Relaxed structures from a DFT study of the reaction SiH4* → SiH3* + H* on Si-terminated NiSi2(111) precovered with 9.5 Cl per nm²

They can include metastable forms and reference structures, such as a clean host or a free molecule. Learned potentials proposed many of the starting structures, and made any amorphous part.

A slab (Cl11Ni36Si72), relaxed in rev-vdW-DF2 with the first 54 atoms held:
119
Lattice="11.5344 0 0 -5.7672 9.9891 0 0 0 27.5" pbc="T T F"
Si 0 2.22 6
Si 3.845 2.22 6
Si 7.69 2.22 6
Si -1.922 5.55 6
Si 1.922 5.55 6
Si 5.767 5.55 6
Si -3.845 8.879 6
Si 0 8.879 6
Si 3.845 8.879 6
Ni 1.922 1.11 6.785
Ni 5.767 1.11 6.785
Ni 9.612 1.11 6.785
Ni 0 4.44 6.785
Ni 3.845 4.44 6.785
Ni 7.69 4.44 6.785
Ni -1.922 7.769 6.785
Ni 1.922 7.769 6.785
Ni 5.767 7.769 6.785
Si 0 0 7.57
Si 3.845 0 7.57
Si 7.69 0 7.57
Si -1.922 3.33 7.57
Si 1.922 3.33 7.57
Si 5.767 3.33 7.57
Si -3.845 6.659 7.57
Si 0 6.659 7.57
Si 3.845 6.659 7.57
Si 1.922 1.11 9.139
Si 5.767 1.11 9.139
Si 9.612 1.11 9.139
Si 0 4.44 9.139
Si 3.845 4.44 9.139
Si 7.69 4.44 9.139
Si -1.922 7.769 9.139
Si 1.922 7.769 9.139
Si 5.767 7.769 9.139
Ni 0 0 9.924
Ni 3.845 0 9.924
Ni 7.69 0 9.924
Ni -1.922 3.33 9.924
Ni 1.922 3.33 9.924
Ni 5.767 3.33 9.924
Ni -3.845 6.659 9.924
Ni 0 6.659 9.924
Ni 3.845 6.659 9.924
Si 0 2.22 10.709
Si 3.845 2.22 10.709
Si 7.69 2.22 10.709
Si -1.922 5.55 10.709
Si 1.922 5.55 10.709
Si 5.767 5.55 10.709
Si -3.845 8.879 10.709
Si 0 8.879 10.709
Si 3.845 8.879 10.709
Si 7.702 0.016 12.268
Si -1.87 3.307 12.261
Si 1.939 3.296 12.299
Si 5.806 3.316 12.304
Si -3.807 6.643 12.28
Si 0.019 6.654 12.271
Si 3.866 6.658 12.301
Si -1.9 9.968 12.281
Si 5.785 9.952 12.274
Ni 7.753 2.239 13.04
Ni -1.876 5.527 13.032
Ni -3.813 8.845 13.043
Ni 0.019 8.875 13.039
Ni 3.827 8.889 13.028
Ni 0.029 2.156 13.056
Ni 3.879 2.179 13.069
Ni 1.916 5.54 13.059
Ni 5.817 5.554 13.07
Si 3.867 4.429 13.722
Si 1.96 1.063 13.902
Si 5.859 1.105 13.877
Si 0.004 4.362 13.891
Si 7.744 4.445 13.909
Si -1.889 7.744 13.863
Si 1.927 7.764 13.88
Si 5.754 7.804 13.867
Si 9.633 1.098 13.99
Si 7.846 2.312 15.446
Si -1.871 5.478 15.409
Si -3.834 8.872 15.445
Si 0.082 8.87 15.424
Si 3.743 8.915 15.424
Si 0.072 2.042 15.455
Si 3.98 2.169 15.501
Si 1.902 5.472 15.472
Si 5.791 5.622 15.502
Ni 3.892 4.418 15.931
Ni 5.966 1.128 16.137
Ni -1.873 7.744 16.119
Ni 5.691 7.866 16.125
Ni 2.119 1.075 16.188
Ni 0.015 4.265 16.184
Ni 7.666 4.566 16.197
Ni 1.91 7.63 16.157
Ni 9.637 1.083 16.401
Si 2.046 3.342 16.883
Si 5.749 3.346 16.891
Si -0.101 6.474 16.914
Si 3.891 6.572 16.875
Si -3.906 6.855 16.971
Si -1.652 9.947 16.954
Si 7.681 0.635 17.629
Si -1.289 2.977 17.626
Si 5.201 9.589 17.612
Cl 1.303 0.502 18.241
Cl 8.569 4.195 18.262
Cl 1.681 8.527 18.266
Cl 2.277 3.47 18.93
Cl 5.506 3.488 18.934
Cl 3.883 6.27 18.916
Cl -3.972 7.068 19.045
Cl -1.485 9.897 19.032
Cl 7.675 1.289 19.606
Cl -0.706 2.693 19.607
Cl 4.645 9.252 19.589
